Calculated properties

## clean TiN(100) surface, reaction [C6H5N]H* + Ru(EtCp)(dmpd) → [C6H5N]Ru(EtCp)* + Hdmpd (Ru(EtCp)(dmpd) = (2,4-dimethylpentadienyl)(ethylcyclopentadienyl)ruthenium) at a full inhibitor layer of aniline (bound by aniline → C6H6N* + ½ H2; 4.5 per nm²), less one molecule per cell,, 1.78 nm² cell
r2SCAN+rVV10 results
remark: not checked against measurements; from a constrained structure, not a true saddle; its electronic state is in doubt
energy barrier with respect to the adsorbed state: 4.93 eV

## ligand-dissociation step Mo(cyclo[CCHCHCHCHCH])(C6H6)* ⟶ Mo(C6H6)* + cyclo[CCHCHCHCHCH]* at the Mo(111) surface
harmonic transition-state theory on r2SCAN+rVV10//rev-vdW-DF2 results
remark: the same calculation in rev-vdW-DF2 missed its lab check on barriers
base-10 logarithm of the forward reaction rate constant in s⁻¹ at 200 °C: 12.0
base-10 logarithm of the forward reaction rate constant in s⁻¹ at 300 °C: 12.0
base-10 logarithm of the forward reaction rate constant in s⁻¹ at 400 °C: 12.1
log10 of the reverse reaction rate per site in s⁻¹ at unit coverages and 300 °C: 9.2